First-principles data

We ran HSE06 on the Ti interstitial in diamond-cubic germanium (Fd-3m) (at the measured lattice, charge +2, spin 1, about C3v symmetry, nucleus: Ge with 4 Ge at 2.44 to 2.52 Å and 1 Ti at 2.92 Å, 2.92 Å from the atom with the most spin, mean of 3 alike) (remark: the isotropic part lacks core polarization) and found that its principal ⁷³Ge hyperfine value (smallest in size) is 0.44 MHz, its principal ⁷³Ge hyperfine value (middle in size) is 0.72 MHz and its principal ⁷³Ge hyperfine value (largest in size) is -5.20 MHz.